Computed values

- Zr₄PtCu (space group P4/mmm), Au_Pt, sublattice concentration 1/4: LDA density of electronic states g(E) within roughly 0.4 eV on either side of the Fermi level 0.752 states/eV per atom
- La₆Pt₄CuAuIn₆ (space group P6̄2m): HSE06 density of electronic states g(E) within roughly 0.4 eV on either side of the Fermi level 0.501 states/eV per atom, mixing enthalpy with respect to P6̄2m La₃Pt₂CuIn₃ and P6̄2m La₃Pt₂AuIn₃ 1.656 meV atom⁻¹
- NbMoSe₄, V_Nb× in a sheet, 36-atom supercell: rMS-RPBEl density of electronic states g(E) within roughly 0.4 eV on either side of the Fermi level 0.426 states/eV per atom
- Nb₃W₂Mo₂ (space group Fmmm): r2SCAN+SOC density of electronic states g(E) within roughly 0.4 eV on either side of the Fermi level 0.609 states/eV per atom
- Ti10Ge3Si3 (space group P-62m), neutral Ge vacancy, 32-atom cell: PBEsol density of electronic states g(E) within roughly 0.4 eV on either side of the Fermi level 0.841 states/eV per atom
- Hf₂AgCu (space group P4mm), Ni_Ag, sublattice concentration 1/8: r2SCAN+rVV10 density of electronic states g(E) within roughly 0.4 eV on either side of the Fermi level 0.502 states/eV per atom
- Ca₂Pd₃Zn (space group R3̄m), V_Ca×, 24-atom supercell: LDA density of electronic states g(E) within roughly 0.4 eV on either side of the Fermi level 0.359 states/eV per atom
- Ti4Si3Ge (space group P2/m), neutral Ti-on-Si antisite (site 3 of 3), 32-atom cell: r2SCAN+D3(BJ)-ATM density of electronic states g(E) within roughly 0.4 eV on either side of the Fermi level 0.593 states/eV per atom
- La₂Pd₃InSn₄ (space group P4̄m2): AM05 density of electronic states g(E) within roughly 0.4 eV on either side of the Fermi level 0.407 states/eV per atom
- MgLa₂Al (space group P4/mmm): PBEsol density of electronic states g(E) within roughly 0.4 eV on either side of the Fermi level 0.839 states/eV per atom
- Y4ScS4 (space group I4/m): HSE06 density of electronic states g(E) within roughly 0.4 eV on either side of the Fermi level 0.484 states/eV per atom
- MgPd₄In₃ (space group I4/mmm), V_Mg×, 32-atom supercell: r2SCAN+D3(BJ)-ATM density of electronic states g(E) within roughly 0.4 eV on either side of the Fermi level 0.354 states/eV per atom